DFT results

At the HSE06 hybrid DFT level, a vacancy of Ge next to interstitial O in zinc-blende SiGe [F-43m] (an ordered alloy) (remark: the host may rearrange around v_Ge–O_i(-1); v_Ge–O_i can rearrange into a lower defect) shows a trap level E_t − E_v (0/-) of 0.61 eV and a trap depth E_c − E_t (0/-) of 0.49 eV.
At the r2SCAN with HSE06 band edges level, O vacancy in CaO2 [C2/c] shows a trap level E_t − E_v (0/-) of 2.25 eV, a trap depth E_c − E_t (0/-) of 2.92 eV, a trap level E_t − E_v (-/2-) of 2.50 eV and a trap depth E_c − E_t (-/2-) of 2.67 eV.
According to r2SCAN with HSE06 band edges, interstitial H in Ba2 Hf1 O4 [I4/mmm, no. 139] has a trap level E_t − E_v (+/-) of 3.23 eV and a trap depth E_c − E_t (+/-) of 1.62 eV.
At the r2SCAN with HSE06 band edges level, interstitial H in stillwellite-type LaSiBO5 [P31, no. 144] (in the growth that favours it most) shows a formation energy with the Fermi level at midgap of 1.73 eV.
At the r2SCAN meta-GGA level, the (100) surface of LaPtGa [Pnma] (ending in La over Ga) shows an electron work function of 2.41 eV.
At the r2SCAN+rVV10 with HSE06 band edges level, a substitutional Sn impurity at the Bi site in Au3 Bi4 Y3 [I-43d, no. 220] shows an unpaired electron count at charge 0 of 1 and an unpaired electron count at charge -1 of 0.00.
At the r2SCAN meta-GGA level, a random alloy of Lu1.3In0.7Si2O7 [C2/m] shows a mean atomic volume of 12.3 Å3/atom.
According to r2SCAN meta-GGA, the (10-12) surface of YZnAl [P63/mmc] (ending in ZnAl over 2 Y) has a surface energy σ of 1.11 J m-2.